First-principles data

According to PET-OMat-S (machine-learned potential), In2Au4Ca (I4/mmm) (-2% (100) biaxial strain) has a ΔE vs. the undeformed cell of 4.959 meV atom⁻¹ and a mean in-plane stress σ∥ (positive = tensile) of -2.070 GPa.
At the DFT (LDA) level, cubic boron nitride (-2% (111) biaxial strain) shows a ΔE vs. the undeformed cell of 16.57 meV atom⁻¹ and a mean in-plane stress σ∥ (positive = tensile) of -23.74 GPa.
According to SevenNet-l3i5 (machine-learned potential), V3B2 (P4/mbm) (-0.8% (001) biaxial strain) has a ΔE vs. the undeformed cell of 1.826 meV atom⁻¹ and a mean in-plane stress σ∥ (positive = tensile) of -3.653 GPa.
At the DFT (r2SCAN) level, NiBaO2 (Cmcm) (+1.6% (100) biaxial strain) (remark: doubtful: two programs disagree under PBEsol) shows a ΔE vs. the undeformed cell of 4.192 meV atom⁻¹.
According to SevenNet-l3i5 (machine-learned potential), TaLaBa2O6 (R-3) ((11-20)-plane biaxial strain: -1.5%, cell clamped out of plane) (remark: doubtful: the cells may differ in a second way, such as a distortion that only some of them made, so their differences needn't come from the stated change) has a ΔE vs. the undeformed cell of 5.777 meV atom⁻¹ and a mean in-plane stress σ∥ (positive = tensile) of -3.980 GPa.
According to PET-OMat-S+D3(BJ) (machine-learned potential), AlGa6BN4As4 (P1) (+3% (001) biaxial strain) has a ΔE vs. the undeformed cell of 16.76 meV atom⁻¹ and a mean in-plane stress σ∥ (positive = tensile) of 5.455 GPa.
According to PET-OMat-S (machine-learned potential), RhCr (Pmma) ([010]–[001] shear strain: +5.4%) has a ΔE vs. the undeformed cell of 9.773 meV atom⁻¹ and a τ_shear of 4.530 GPa.
At the MACE-MPA-0 (machine-learned potential) level, δ-Al3Pd2 (P-3m1) ([0001]–[11-20] shear strain: +3.38%) shows a ΔE vs. the undeformed cell of 3.426 meV atom⁻¹ and a τ_shear of 1.995 GPa.
According to DFT (r2SCAN), OsRuRh8 (P2/m) (-1% biaxial strain in the (100) plane) has a ΔE vs. the undeformed cell of 5.649 meV atom⁻¹ and a mean in-plane stress σ∥ (positive = tensile) of -6.816 GPa.
According to SevenNet-0 (machine-learned potential), AlSrGeH (P3m1) ((10-10)-plane biaxial strain: +2%, cell clamped out of plane) has a ΔE vs. the undeformed cell of 4.258 meV atom⁻¹ and a mean in-plane stress σ∥ (positive = tensile) of 1.622 GPa.
According to GAM, SnCd2Pb2S5 (I4mm) ((110)-plane biaxial strain: +1%, cell clamped out of plane) has a ΔE vs. the undeformed cell of 0.840 meV atom⁻¹ and a mean in-plane stress σ∥ (positive = tensile) of 0.759 GPa.
At the DFT (PBEsol) level, WCo7 (Fm-3m) (+2% biaxial strain in the (001) plane, other dimensions held) shows a ΔE vs. the undeformed cell of 13.63 meV atom⁻¹ and a mean in-plane stress σ∥ (positive = tensile) of 9.996 GPa.